Simulation summary

- Ga2 Sn3 Sr1 (space group No. 62): r²SCAN density 5.75 g/cm³, energy above competing phases 33 meV/atom, cohesive energy 3.19 eV/atom, states at Fermi level 0.02 per eV per atom
- Fe8 Nb3 Zn1 (space group No. 156): GGA-PBEsol volume 12.2 Å³ per atom
- AgSnF5·H2O (101) (space group No. 7): r²SCAN surface energy 0.28 J/m²
- Si1 W5 (space group No. 123): r²SCAN formation energy 0.09 eV per atom
- Ir1 O12 W3 Y1 (space group No. 148): r²SCAN formation energy -2.30 eV per atom
- Fe7 Ti6 Zn5 (space group No. 166): r²SCAN volume 13.9 Å³ per atom
- Cu1 Fe1 In1 O4 (space group No. 10): r²SCAN+U formation energy -1.50 eV per atom
- Mn4 Os5 Tc1 (space group No. 123): GGA-PBEsol bulk modulus 298 GPa
- Bi1 Ir1 Se5 Y1 (space group No. 26): r²SCAN+rVV10 formation energy -0.87 eV per atom
- Fe6 H8 Hf3 (space group No. 88): r²SCAN magnetic moment 0.99 μB per atom
- B1 C2 V3 (space group No. 51): r²SCAN magnetic moment 0.00 μB per atom
- Fe1 O5 Ru1 Sc1 (space group No. 9): r²SCAN+U density 5.26 g/cm³, energy above competing phases 70 meV/atom
- beta-Fe2O(PO4) (space group No. 141): a study of an altermagnet's splitting in HSE06 (with r²SCAN+U's k-mesh correction) (remark: from a coarse k-mesh) mean altermagnetic splitting in HSE06 0.296 eV
- Ca7LaCo8N8 (space group P-4m2): r²SCAN+DMFT at 600 K with a fixed double counting magnetic ions' share of the states at the poorer edge of the gap by DMFT, taken as 0 if there is no gap or a wide band sets it 0.00 %
- F3 Nb1 (space group No. 72): r²SCAN largest atomic moment 0.97 μB, magnetisation 0.00 T, lead of parallel spins over the best other order -9.1 meV per magnetic atom
- Be4 Cu1 O5 (space group No. 40): r²SCAN+U magnetic moment 0.00 μB per atom
- Mn4 Nb1 Sn2 Ta1 (space group No. 123): r²SCAN largest atomic moment 3.43 μB, magnetisation 0.96 T, size of the spin polarisation at Fermi level 32 %, lead of parallel spins over the best other order 174 meV per magnetic atom
- F4 O1 Rh1 V1 (space group No. 2): r²SCAN+U density 4.98 g/cm³, energy above competing phases 31 meV/atom
- Hf1 O2 (space group No. 60), spin-restricted: r²SCAN formation energy -3.77 eV per atom; vs expt.: Hf1 O2 (phase not stated): formation enthalpy -271.5 kcal/mol (298 K)
- Ti1 V1 Zn6 (space group No. 225): r²SCAN volume 14.3 Å³ per atom
- As8 Cd1 Ga6 Ge1 (space group No. 216), start: HSE06: G0W0@HSE06 with spin-orbit coupling margin of the class by G0W0 0.34 eV, inversion energy by G0W0 (negative if inverted) -0.42 eV, lasting inversion energy by G0W0 -0.34 eV
- Ir1 Si1 Ta1 (space group No. 62): r²SCAN+rVV10 bulk modulus 284 GPa
- B2 Ir3 Pa1 (space group No. 10), spin-restricted: r²SCAN formation energy -0.48 eV per atom
- BiRh2O6 (space group Pnnm): r²SCAN shear modulus 82 GPa, Young's modulus 212 GPa
- Al2RuO5 (space group Cmcm): r²SCAN formation energy -2.35 eV per atom
- Cu1 O4 Se1 (space group No. 62): r²SCAN+U+rVV10 bulk modulus 70 GPa
- Fe4 In5 Mo6 Na1 O32 (space group No. 1): HSE strength of the strongest infrared line in HSE06 4121 km/mol per formula unit, strength per volume of all the infrared lines in HSE06 61.45 km/mol per Å³, share of the strongest infrared line in the strength of all, in HSE06 10 %, highest vibration at Γ, without the longitudinal shift, in HSE06 1026 cm⁻¹
- NiCuSi2 (space group P-42m): r²SCAN volume 12.6 Å³ per atom
- O6 Ru1 V1 Y1 (space group No. 2): r²SCAN+rVV10 largest atomic moment 0.99 μB, magnetisation 0.01 T, size of the spin polarisation at Fermi level 10 %
- Ni2CoO4 spinel (space group No. 227): r²SCAN+U largest atomic moment 2.71 μB, magnetisation 0.17 T, size of the spin polarisation at Fermi level 100 %, lead of parallel spins over the best other order -106 meV per magnetic atom
- Al4 B2 Mo3 (space group No. 12): r²SCAN formation energy -0.40 eV per atom
- Ga5C (space group C2/m): r²SCAN density 5.65 g/cm³, energy above competing phases 33 meV/atom, cohesive energy 3.60 eV/atom, states at Fermi level 0.15 per eV per atom